First-principles data

1. LuIrSb (111) [F-43m]: RPBE adsorption energy of H by RPBE -0.67 eV, adsorption energy of CH3 by RPBE 0.62 eV, adsorption energy of H less that of CH3 by RPBE -1.29 eV
2. hexagonal yttrium orthoaluminate: r2SCAN formation energy -3.52 eV/atom [experiment: YAlO3 (perovskite, Pnma): formation enthalpy -1813.4 kJ/mol (298 K)]
3. NdMgNi4 [F-43m]: r2SCAN (remark: 4f moments left out) largest atomic moment 0.22 μB, magnetisation 0.09 T, size of the spin polarisation at Fermi level 49 %, lead of parallel spins over the best other order 6 meV per magnetic atom
4. Si_(1−x)Ge_x (x = 5%) doped with 10^19.55 cm⁻³ Ga and grown at 575 °C: r2SCAN log10 of the holes per cm³ 19.55, supersaturation 0.0434 eV